Formula & Symmetry & Method & Result \\
\hline
O1 Zn2 Zr4(120) & Pbam & DFT-r2SCAN & surface energy γ 0.99 J/m^2 \\
B2 YAl(111) & - & DFT-r2SCAN & vacuum work function 3.63 eV \\
Li6Si2O7 & P-421m & DFT-HSE06 & formation enthalpy -2.51 eV per atom \\
zinc-blende CdS & F-43m & DFT-r2SCAN & magnetic moment 0.00 μ_B/atom \\